Computed values

With PBE+D3(BJ), we obtain for hexagonal Li2SO [P63mc] a highest zone-centre vibration of the computed cell of 649.1 cm⁻¹.